Calculated properties

When Li3Pu2S6Ti (C2/m) is calculated with DFT-r2SCAN, the mean net atomic charge of Li from Bader analysis is 0.91 e, the mean net atomic charge of Pu from Bader analysis is 1.78 e, the mean net atomic charge of Ti from Bader analysis is 1.73 e and the mean net atomic charge of S from Bader analysis is -1.34 e. We ran r²SCAN+rVV10 on I6InNaTl2 (R3) and found that its mean net atomic charge of Na from Bader analysis is 0.86 e, its mean net atomic charge of Tl from Bader analysis is 0.64 e, its mean net atomic charge of In from Bader analysis is 1.26 e and its mean net atomic charge of I from Bader analysis is -0.57 e.